Simulation summary

Formula  Case  Method  Separation in the product of the bromine and hydrogen atoms whose bond was cleaved [Å]  Residual Br···H Mayer bond order in the product after cleavage of that bond  Distance between the newly bonded Ru and Br atoms in the product [Å]  Mayer bond index for the Ru-Br bond formed in the product  Distance between the newly bonded Ru and H atoms in the product [Å]  Mayer bond index for the Ru-H bond formed in the product
gas-phase oxidative addition Ru(cymene) + HBr → RuH(cymene)Br  cymene: p-cymene  ωB97X-D3(BJ)  2.85  0.00  2.41  0.90  1.60  0.92